Within r²SCAN on r²SCAN+rVV10 geometries, a surface Mo atom (bonded to 10 Mo, and to Al of the adsorbate; 0.1 Å above the adsorbate-free surface's top heavy atom; one of 2 alike) beside intact adsorbed AlMe2Cl on Mo(110) (clean surface) (0.89 nm⁻² coverage) (remark: at best metastable, as a reacted form is lower) is found to have a ground-state q_Bader(Mo) of 0.02 e and a Bader charge of Mo with the core hole (hole charge included) of -0.43 e.